{"formula": "MoReTa2S8", "sg": "Cm", "xc": "PBE+D3(BJ)", "density [g/cm³]": 7.079, "mean distance to the nearest neighbour [Å]": 2.406, "lattice constant a [Å]": 11.14, "lattice constant b [Å]": 6.430, "lattice constant c [Å]": 6.961, "β of the conventional cell [°]": 122.1}
{"formula": "ordered Na1.25Li0.75O", "sg": "P-43m", "xc": "DFT (PBEsol)", "density [g/cm³]": 2.288, "mean distance to the nearest neighbour [Å]": 2.254, "lattice constant a [Å]": 5.253, "mean distance from Li to its 4 nearest neighbours [Å]": 2.255, "mean distance from Na to its 4 nearest neighbours [Å]": 2.287}
{"formula": "ordered Al0.25In1.75O3", "sg": "P1", "xc": "DFT (PBEsol)", "density [g/cm³]": 7.189, "mean distance to the nearest neighbour [Å]": 2.068, "lattice constant a [Å]": 5.417, "lattice constant b [Å]": 5.520, "lattice constant c [Å]": 7.902, "mean distance from In to its 6 nearest neighbours [Å]": 2.199}
{"formula": "In4GaB3Al2Sb10", "sg": "C2", "xc": "DFT (r2SCAN)", "density [g/cm³]": 5.502, "mean distance to the nearest neighbour [Å]": 2.488, "lattice constant a [Å]": 6.069, "lattice constant b [Å]": 30.34, "lattice constant c [Å]": 6.010, "β of the conventional cell [°]": 90.06}
{"formula": "Al2GaInSc2N6", "sg": "C2", "xc": "DFT (PBE)", "density [g/cm³]": 5.407, "mean distance to the nearest neighbour [Å]": 2.105, "lattice constant a [Å]": 5.397, "lattice constant b [Å]": 9.266, "lattice constant c [Å]": 5.394, "β of the conventional cell [°]": 110.1}
{"formula": "CdMgGe2As4", "sg": "I-4", "xc": "DFT (PBE)", "density [g/cm³]": 4.661, "mean distance to the nearest neighbour [Å]": 2.523, "lattice constant a [Å]": 6.034, "lattice constant c [Å]": 11.38, "mean distance from Cd to its 4 nearest neighbours [Å]": 2.679, "mean distance from Mg to its 4 nearest neighbours [Å]": 2.634}
{"formula": "Pb2TeS", "sg": "P4/mmm", "xc": "DFT (PBEsol)", "density [g/cm³]": 7.996, "mean distance to the nearest neighbour [Å]": 3.098, "mean distance from S to its 6 nearest neighbours [Å]": 3.100, "mean distance from Te to its 6 nearest neighbours [Å]": 3.100}
{"formula": "CaMgRb2F6", "sg": "Fm-3m", "xc": "DFT (PBE)", "density [g/cm³]": 3.624, "mean distance to the nearest neighbour [Å]": 2.265, "lattice constant a [Å]": 8.619, "mean distance from Mg to its 6 nearest neighbours [Å]": 2.040, "mean distance from Ca to its 6 nearest neighbours [Å]": 2.269}